Formula, Symmetry, System, Functional, Remark, Result
an N vacancy near the interface of Al2SiO5 on GaN(0001), -, "1.5 Å into the GaN from interface 1, the Ga face, (0001), of GaN against Al2SiO5, at a site bonded to 4 Ga, Fermi level at the VBM of GaN, against N2 molecules", HSE06, one site in one model; not checked against measurements, defect formation energy E_f for q = 0 3.98 eV; defect formation energy E_f for q = -1 6.75 eV; defect formation energy E_f for q = -3 15.51 eV
"cleavage of the Hf–O bond of Hf(OSiH₃)₂(OH)–OSiH₃, a molecular model of hafnium silicate, by HF together with H₃O⁺ in water", -, "3 additional explicit water molecules, 1 M preassociated etchant, incoming ligand binds to the metal first", r2SCAN-D4/SMD//B3LYP-D4, "this method missed its lab check; the change with temperature is unreliable; the metal has fewer neighbors than in many solids, so may react far more easily than its film; the metal may hold too few waters; ωB97M-V's barriers on metals are below measured ones; forms with a further bridge, which can be much lower, were left out", per-bond log10 TST rate (rate in s⁻¹) for 1 M preassociated etchant at T = 80 °C 7.8
"C_Si defect near the SiO₂/4H-SiC interface, polar-face model 3", -, "in 4H-SiC at a depth of 1.6 Å from its C-face (0001̄) interface with SiO₂ (no. 2), 4 C in the site's first shell", HSE06, one site in one model; this method missed its lab check, "C1̄3 Fermi-contact coupling constant of the atom with the highest spin density, charge state -1 153.1 MHz"
rhombohedral BaTiO3, R3m, "Zn on Ba's site, in the growth that favours it most, with chemical potentials relative to the elements of -2.18 eV for Zn and -5.79 eV for Ba", r2SCAN with HSE06 band edges, not converged with the cell's size; not checked against measurements, ΔEf(q = -2) with the Fermi energy at the VBM 9.91 eV
CoCl₂(101̄4) + 1 CoCl₂ unit, -, "reaction Co(C2H5)2* → Co(C2H5)2(g) at the added Co atom (originally bonded to 4 Cl), cell area 1.49 nm²", RPBE//r2SCAN+rVV10, not checked against measurements; another spin state is close in energy; its electronic state is in doubt, ΔE_des of the etch product 0.81 eV
the reaction CH3CH2I* → CH2CH2I* + H* on Ru(0001) precovered with 1.3 PhEt per nm², -, "1.59 nm² cell, PhEt: ethylbenzene", harmonic transition-state theory on r2SCAN+rVV10//rev-vdW-DF2, "the same calculation in rev-vdW-DF2 missed its lab check on clean surfaces' barriers; any barrier to entering the layer is left out; may be too fast, as any rise to the separated fragments isn't counted; a reactant or product has no intact minimum; further bonds break past the saddle", "log₁₀ of the reaction probability per gas-surface collision at 300 °C, without blocking by the layer 0.0"
clean α-Al₂O₃(0001), -, "surface Al atom (bonded to 3 O and H; 0.3 Å above the adsorbate-free surface's top heavy atom) beside intact adsorbed BH3, surface coverage 0.73 nm⁻²", PBEsol ΔSCF on r2SCAN+rVV10 geometries, "its lab check passed, but had no case like this; its calibration, in a metal, may not carry over", "Al 2p3/2 core-level binding energy (CLBE, from the surface's pre-adsorption vacuum level, aligned to one measured peak) 78.83 eV"
the reaction NH3* → NH2* + H* on Al/Co-terminated CoAl(110) precovered with 3.3 I per nm², -, 0.91 nm² cell, harmonic transition-state theory on r2SCAN+rVV10//rev-vdW-DF2, the same calculation in rev-vdW-DF2 missed its lab check on clean surfaces' barriers; the slab's lower magnetic state isn't used, log10 of the forward rate constant in s⁻¹ at 200 °C 4.8; log10 of the forward rate constant in s⁻¹ at 300 °C 6.2; log10 of the forward rate constant in s⁻¹ at 400 °C 7.1; log10 of the reverse reaction rate per site in s⁻¹ at unit coverages and 300 °C -0.6
C, Fd-3m, "Au on C's site, charge 0, spin 3/2, about Td symmetry, nucleus: C with 4 C at 1.49 to 1.56 Å, 2.59 Å from the atom with the most spin, mean of 12 alike", r2SCAN on HSE06 geometries, -, atomic spin population (Voronoi partitioning) 0.007 electrons
"gallium zinc oxide (amorphous, 1 Ga per 5 Zn)", -, "O atom (bonded to 4 Zn; 3.51 Å from the defect) at interstitial H (charge -1; as a hydroxyl; nearest metals Zn at 2.5 Å, Zn at 2.5 Å, Zn at 3.3 Å, Zn at 3.4 Å and Zn at 3.6 Å)", r²SCAN, "not checked against measurements; a learned potential made the glass; it may ionize in a larger cell; metals trap two of the electrons, and in HSE06 such forms are almost never as stable as charge +1; without the cell's charged background, about 0.2 eV higher per unit of positive charge; with the core hole its sign may differ", "O 1s XPS binding energy shift (initial-state approximation) referenced to the mean of all O sites in the defect-free film 0.20 eV; initial-state contribution to the O 1s binding energy shift, referenced to the same atom with no defect present -0.10 eV"
α-cristobalite SiO₂(101) with a single-silanol density of 4.9 nm⁻², -, "reaction O-H* + SiMe(OMe)3 + H2O → O-SiMe(OMe)2* + MeOH + H2O (first ligand exchange), simulation cell of area 1.63 nm²", transition-state theory on HSE06-D3(BJ)//r2SCAN+rVV10, r2SCAN+rVV10 missed its lab check on barriers, log10 of the first-order rate constant in s⁻¹ for barrier crossing from the adsorbed state at 100 °C -6.7; log10 of the first-order rate constant in s⁻¹ for barrier crossing from the adsorbed state at 200 °C -3.0; log10 of the first-order rate constant in s⁻¹ for barrier crossing from the adsorbed state at 300 °C -0.6; log10 of the first-order rate constant in s⁻¹ for barrier crossing from the adsorbed state at 400 °C 1.1
"indium gallium oxide (amorphous, 1 In per 5 Ga)", -, "O atom (bonded to 3 Ga; 2.50 Å from the defect) at an O vacancy (charge 0; the missing O was bonded to 4 Ga; nearest metals Ga at 1.9 Å, Ga at 1.9 Å, Ga at 2.4 Å, Ga at 2.8 Å and Ga at 3.1 Å)", LAK on r2SCAN geometries, such values missed their lab check; a learned potential made the glass; includes a lasting rearrangement of the glass, oxygen-17 quadrupolar coupling C_Q 4.86 MHz